{"formula": "Ni2Ir", "sg": "Cmcm", "case": "(100) surface, slab: large", "xc": "DFT-r2SCAN", "adsorption energy of H2O by r2SCAN [eV]": -0.70, "adsorption energy of NH3 by r2SCAN [eV]": -1.00, "adsorption energy of H2O less that of NH3 by r2SCAN [eV]": 0.29}